DFT results

Formula & Space group & Case & Theory & Calculated energy gap [eV] \\
\hline
Hf$_{4}$Zr$_{4}$MoW$_{3}$Ir$_{4}$ & No. 215 & - & HSE06 & 0.00 \\
AuIn4Sb & R-3m & (11-20) surface, 6.9 Å film & HSE06 & 0.00 \\
AgBrCl & No. 11 & nanosheet, N = 2 layers & HSE12s+SOC & 0.00 \\
(100)-oriented ZrFeNiSi$_{2}$ surface & No. 119 & film 5.6 angstroms in thickness & HSE06 & 0.00 \\
HgIrCl$_{6}$ & No. 5 & nanosheet, N = 2 layers & vdW-DF-cx & 0.00 \\
PdPtF$_{8}$ & No. 44 & - & HSEsol & 2.55 \\
(10$\bar{1}$0)-oriented Ti$_{2}$Al surface & No. 189 & film 17.3 angstroms in thickness & PBEsol & 0.00 \\
Nb4AlC2As & P-6m2 & (11-20) surface, 4.8 Å film & HSE12s & 0.00 \\